Simulation summary

C2Na2Pd in P-3m1 by DFT (r2SCAN) => theoretical density 3.29 g cm⁻³, energy above the convex hull of competing phases 20 meV per atom, atomization energy per atom 4.33 eV/atom
SrBPO5 in P3121 by DFT (r2SCAN) => theoretical density 3.75 g cm⁻³, energy above the convex hull of competing phases -25 meV per atom, atomization energy per atom 6.10 eV/atom [experiment: density = 3.77 g/cm³ (trigonal, experimental density)]
Ni24OsRu3Zn4 in Amm2 by DFT (r2SCAN) => theoretical density 9.99 g cm⁻³, energy above the convex hull of competing phases 62 meV per atom, atomization energy per atom 4.52 eV/atom, N(E_F) 1.02 per eV per atom
Ni2O7Sc2 in Fd-3m by DFT (r2SCAN) => theoretical density 5.03 g cm⁻³, energy above the convex hull of competing phases -31 meV per atom, atomization energy per atom 5.66 eV/atom